Calculated properties

At the r2SCAN+rVV10 level, monoclinic TlCdPS4 (P2_1/m) shows an average atomic basin volume of thallium from Bader analysis of 29.5 Å^3, an average atomic basin volume of cadmium from Bader analysis of 16.8 Å^3, an average atomic basin volume of phosphorus from Bader analysis of 9.8 Å^3 and an average atomic basin volume of sulfur from Bader analysis of 26.9 Å^3.
According to r2SCAN+rVV10, K3SnBr6 (R-3) has an average atomic basin volume of potassium from Bader analysis of 22.3 Å^3, an average atomic basin volume of tin from Bader analysis of 19.0 Å^3 and an average atomic basin volume of bromine from Bader analysis of 43.0 Å^3.
According to r2SCAN, orthorhombic Rh2GeAs (Pmn2_1) has an average atomic basin volume of rhodium from Bader analysis of 15.9 Å^3, an average atomic basin volume of germanium from Bader analysis of 13.9 Å^3 and an average atomic basin volume of arsenic from Bader analysis of 15.6 Å^3.
At the r2SCAN+rVV10 level, orthorhombic Ba5In4Te4S7 (Imm2) shows an average atomic basin volume of barium from Bader analysis of 27.6 Å^3, an average atomic basin volume of indium from Bader analysis of 20.9 Å^3, an average atomic basin volume of tellurium from Bader analysis of 44.6 Å^3 and an average atomic basin volume of sulfur from Bader analysis of 32.9 Å^3.
At the r2SCAN level, Fe2Pt3Au (P4/mmm) shows an average atomic basin volume of iron from Bader analysis of 9.8 Å^3, an average atomic basin volume of platinum from Bader analysis of 17.5 Å^3 and an average atomic basin volume of gold from Bader analysis of 16.6 Å^3.
According to r2SCAN, orthorhombic Ta6WMo5 (Immm) has an average atomic basin volume of tantalum from Bader analysis of 15.3 Å^3, an average atomic basin volume of tungsten from Bader analysis of 19.4 Å^3 and an average atomic basin volume of molybdenum from Bader analysis of 17.6 Å^3.
At the r2SCAN level, orthorhombic LaGd2Mg3Ir2Pt (Amm2) shows an average atomic basin volume of lanthanum from Bader analysis of 22.1 Å^3, an average atomic basin volume of gadolinium from Bader analysis of 18.6 Å^3, an average atomic basin volume of magnesium from Bader analysis of 7.1 Å^3, an average atomic basin volume of iridium from Bader analysis of 35.8 Å^3 and an average atomic basin volume of platinum from Bader analysis of 41.5 Å^3.
According to r2SCAN, monoclinic V4Mo2Al3C3 (C2/c) has an average atomic basin volume of vanadium from Bader analysis of 10.1 Å^3, an average atomic basin volume of molybdenum from Bader analysis of 16.1 Å^3, an average atomic basin volume of aluminum from Bader analysis of 15.2 Å^3 and an average atomic basin volume of carbon from Bader analysis of 9.8 Å^3.
At the r2SCAN+U level, triclinic InPuCl5 (P1) shows an average atomic basin volume of indium from Bader analysis of 24.4 Å^3, an average atomic basin volume of plutonium from Bader analysis of 20.7 Å^3 and an average atomic basin volume of chlorine from Bader analysis of 31.0 Å^3.
At the r2SCAN level, rhombohedral Sc4Rh2PdZn (R-3m) shows an average atomic basin volume of scandium from Bader analysis of 10.8 Å^3, an average atomic basin volume of rhodium from Bader analysis of 26.1 Å^3, an average atomic basin volume of palladium from Bader analysis of 23.5 Å^3 and an average atomic basin volume of zinc from Bader analysis of 19.9 Å^3.
According to r2SCAN, orthorhombic Mn3Sn2 (Pnma) has an average atomic basin volume of manganese from Bader analysis of 14.0 Å^3 and an average atomic basin volume of tin from Bader analysis of 25.2 Å^3.
According to r2SCAN, tetragonal Sr2NiBiN (P4/mmm) has an average atomic basin volume of strontium from Bader analysis of 19.4 Å^3, an average atomic basin volume of nickel from Bader analysis of 19.5 Å^3, an average atomic basin volume of bismuth from Bader analysis of 43.0 Å^3 and an average atomic basin volume of nitrogen from Bader analysis of 16.2 Å^3.